Calculated properties

According to r2SCAN meta-GGA, tetragonal indium scandium nitride (InSc$_4$N$_5$) (No. 87) has an a of 7.187 Å, a unit-cell parameter c of 4.536 Å, a ρ$_{calc}$ of 5.169 g/cc, an average nearest-neighbor distance ⟨d$_{NN}$⟩ of 2.215 Å, a min. In–1NN distance of 2.268 Å and a maximum first-shell bond length around indium of 2.344 Å.